DFT results

polar orthorhombic HfO2 (Pca2_1), diffusion of interstitial titanium, path: the lowest for long-range travel along one line, charge +4
functional: GGA-PBEsol
remark: not checked against measurements
minimum eigenvalue of ΔPij = Pij(saddle) − ⟨Pij(ground state)⟩, averaged over orientations, P being the elastic dipole tensor (positive for expansion): -16.0 eV
second-largest eigenvalue of the migration dipole tensor P_sad − ⟨Pgs⟩, ground state averaged over its orientations, positive sign for dilation: -5.3 eV
max. principal value of the migration dipole tensor, transition state minus orientational average of the ground state (> 0 for expansion): 11.2 eV

V–I pair (neutral atoms, isolated), zero of energy at infinitely separated atoms, lowest electronic state obtained
functional: scalar-relativistic Hartree-Fock
remark: not checked against measurements
interaction potential at an internuclear distance of 0.7 Å: 648.3 eV
interaction potential at an internuclear distance of 0.8 Å: 412.3 eV
interaction potential at an internuclear distance of 0.9 Å: 274.3 eV
interaction potential at an internuclear distance of 1 Å: 184.9 eV
interaction potential at an internuclear distance of 1.1 Å: 123.4 eV
interaction potential at an internuclear distance of 1.2 Å: 82.35 eV

In2O3 (Ia-3) with Ta on 3.12% of the In sites (9.5×10²⁰ cm⁻³), periodic array of neutral dopants, site beside 6 O, at the undoped r2SCAN lattice, site symmetry 2, no spin-orbit coupling
functional: HSE06 on r²SCAN geometries
remark: not checked against measurements
calculated forbidden energy gap of the dopant-free host: 2.587 eV

gas-phase insertion MoH2Cp2 + SiCl2 → MoH(SiHCl2)Cp2
functional: PW6B95-D3(BJ)//ωB97X-D3(BJ)
remark: the same calculation in ωB97M-V missed its lab check on transition metals' reaction enthalpies
ΔrH(298 K): -220.2 kJ mol⁻¹

complexation equilibrium [Ba(H2O)9]²⁺ + C4H4O6²⁻ ⇌ [Ba(C4H4O6)(H2O)7] + 2 H2O in water, ligand, in any protonation state: L-tartrate
functional: ωB97M-V/C-PCM//B3LYP-D4 with no outer waters
remark: the same calculation in ωB97M-V/SMD missed its lab check
log₁₀ K_bind (25 °C): 5.2

polar o-phase (Pca21) HfO2 containing uncompensated O vacancies at a site concentration of 4.69%, variable-cell relaxation to zero stress, Hf32O61 supercell
functional: LDA
remark: not checked against measurements
⟨ε^S⟩, static relative permittivity: 21.7
average high-frequency dielectric constant ε∞: 5.88
static dielectric constant along the long a axis at fixed strain: 19.9
ε22(0), electronic plus ionic, at fixed strain: 23.9
static dielectric constant parallel to the polarization axis c at constant strain: 21.3

the gas-phase dissociative ionization e⁻ + TiCl(OMe)3 → TiCl(OMe)2 + OCH3⁺ (rearranged) + 2 e⁻
functional: ωB97M-V//ωB97X-D3(BJ)
remark: not checked against measurements
thermochemical threshold Eth(0 K): 10.98 eV

amorphous InGaZnO4 cooled from the melt at 3 K/ps, Ga atom (bonded to 5 O; 3.08 Å from the defect) at an O vacancy (charge 0; the missing O was bonded to 3 In and 1 Zn; nearest metals In at 1.4 Å, In at 2.0 Å, In at 2.7 Å, Zn at 2.7 Å and Ga at 3.1 Å)
functional: LAK on r²SCAN geometries
remark: such values missed their lab check; a learned potential made the glass; it may ionize in a larger cell
nuclear quadrupole coupling constant C_Q of ⁷¹Ga: 21.1 MHz

TaH3Cp adsorbed on N-terminated ε-TaN(10-11)
functional: rev-vdW-DF2
shortest Ta–N bond length between adsorbate and surface: 2.13 Å
d_min(Ta_ads-Ta_surf): 2.90 Å
shortest H–Ta bond length between adsorbate and surface: 1.95 Å
longest Ta-C bond length in the adsorbate: 2.43 Å
max. C-C bond length (adsorbate): 1.43 Å
longest Ta-H bond length in the adsorbate: 1.97 Å

near-interface Si dangling bond (back bonds: 2 Si, 1 O) in an Al2O3/SiO2/Si(001) stack, 0.6 Å below the upper SiO2/Si(001) interface (interface 1), in the Si
functional: r²SCAN
remark: one site in one model; one charge is only metastable; the same calculation in HSE06 failed its lab check
defect level (+1/0) above EV of silicon: -0.08 eV
defect level (0/-1) above EV of silicon: 0.87 eV

the gas-phase reaction Al(CH3O)Cl2 → Al(HCHO)Cl2 + H
functional: rev-vdW-DF2//PBE0-D3(BJ)
remark: not checked against measurements
ΔrH(298 K): 393.8 kJ mol⁻¹

bare tungsten(110), reaction AlMe2(OiPr) → AlC4H10O* + CH3* (AlMe2(OiPr) = isopropoxodimethylaluminium) at a full inhibitor layer of acetylacetone (enol) (bound by Hacac → C5H7O2* + ½ H2; 2.7 per nm²), less one molecule per cell,, surface cell area 1.48 nm²
functional: r²SCAN+rVV10
remark: not checked against measurements; from a constrained structure, not a true saddle
transition-state energy relative to the separated reactants: -2.62 eV
change in transition-state energy on inhibition, inhibited minus uninhibited, most favourable site on each surface: 0.36 eV